DFT results

Within DFT-r2SCAN, a substitutionally disordered alloy of NixCo1−xAl (x = 0.733) in Pm-3m, No. 221 is found to have a mixing energy of 10.8 meV atom⁻¹, an Ω (regular solution model) of 0.111 eV per shared site, a spin magnetisation per atom of 0.00 μB/atom, a crystallographic density Dx of 6.08 g/cm³ and a volume expansion relative to Vegard's rule of 0.7 %.

Within DFT-r2SCAN, a substitutionally disordered alloy of Pt2Si2.25Sn0.75 in P63/mmc, No. 194 (remark: The cell didn't keep the structure that is given, since its atoms lie 0.34 Å (rms) from their sites, so its values are those of a distorted form) is found to have a mixing energy of 43.8 meV atom⁻¹, an Ω (regular solution model) of 0.390 eV per shared site, a crystallographic density Dx of 10.29 g/cm³ and a volume expansion relative to Vegard's rule of 1.8 %.

A substitutionally disordered alloy of PdxIr1−xSi (x = 0.5) in Pnma, No. 62 was studied in DFT-r2SCAN, where its mixing energy equals -51.1 meV atom⁻¹, its Ω (regular solution model) equals -0.409 eV per shared site, its crystallographic density Dx equals 10.18 g/cm³ and its volume expansion relative to Vegard's rule equals 0.2 %.

A substitutionally disordered alloy of (BixLa1−x)2S3 (x = 0.979) in Pnma, No. 62 was studied in r2SCAN+rVV10, where its mixing energy equals 1.0 meV atom⁻¹, its Ω (regular solution model) equals 0.123 eV per shared site, its crystallographic density Dx equals 6.77 g/cm³ and its volume expansion relative to Vegard's rule equals 0.0 %.

Within DFT-r2SCAN, a substitutionally disordered alloy of LuxTb1−xVO4 (x = 0.75) in I41/amd, No. 141 is found to have a mixing energy of 1.1 meV atom⁻¹, an Ω (regular solution model) of 0.035 eV per shared site, a crystallographic density Dx of 6.12 g/cm³ and a volume expansion relative to Vegard's rule of 0.0 %.

A substitutionally disordered alloy of LaRh1−xPtx (x = 0.267) in Cmcm, No. 63 was studied in DFT-r2SCAN, where its mixing energy equals -10.1 meV atom⁻¹, its Ω (regular solution model) equals -0.103 eV per shared site, its crystallographic density Dx equals 9.20 g/cm³ and its volume expansion relative to Vegard's rule equals -0.1 %.

A random alloy of Gd0.625Y0.375VO3 in Pnma was studied in r2SCAN+U, where its mixing energy equals 0.7 meV atom⁻¹, its Ω (regular solution model) equals 0.015 eV per shared site, its spin magnetisation per atom equals 0.48 μB/atom, its crystallographic density Dx equals 6.69 g/cm³ and its volume expansion relative to Vegard's rule equals 0.0 %.

A substitutionally disordered alloy of PbSe1−xSx (x = 0.622) in Fm-3m, No. 225 was studied in r2SCAN+rVV10, where its mixing energy equals 5.4 meV atom⁻¹, its Ω (regular solution model) equals 0.046 eV per shared site, its crystallographic density Dx equals 7.83 g/cm³ and its volume expansion relative to Vegard's rule equals 0.1 %.

A random alloy of CuAlS1.25Se0.75 in I-42d was studied in DFT-r2SCAN, where its mixing energy equals 7.5 meV atom⁻¹, its Ω (regular solution model) equals 0.064 eV per shared site, its crystallographic density Dx equals 4.04 g/cm³ and its volume expansion relative to Vegard's rule equals -0.1 %.

Within DFT-r2SCAN, a substitutionally disordered alloy of ZnxPb1−xS (x = 0.622) in F-43m, No. 216 (remark: The cell didn't keep the structure that is given, since its atoms moved up to 1.4 Å from their sites and it was strained by 6%, so its values are those of a distorted form) is found to have a mixing energy of 46.1 meV atom⁻¹, an Ω (regular solution model) of 0.392 eV per shared site, a crystallographic density Dx of 5.39 g/cm³ and a volume expansion relative to Vegard's rule of -6.4 %.

A random alloy of Mg0.65Zn0.35WO4 in P2/c was studied in DFT-r2SCAN, where its mixing energy equals -0.3 meV atom⁻¹, its Ω (regular solution model) equals -0.007 eV per shared site, its crystallographic density Dx equals 7.25 g/cm³ and its volume expansion relative to Vegard's rule equals 0.0 %.

Within DFT-r2SCAN, a substitutionally disordered alloy of (GaxAg1−x)2O3 (x = 0.9585) in C2/m, No. 12 is found to have a mixing energy of 8.7 meV atom⁻¹, an Ω (regular solution model) of 0.544 eV per shared site, a spin magnetisation per atom of 0.03 μB/atom, a crystallographic density Dx of 5.96 g/cm³ and a volume expansion relative to Vegard's rule of 0.2 %.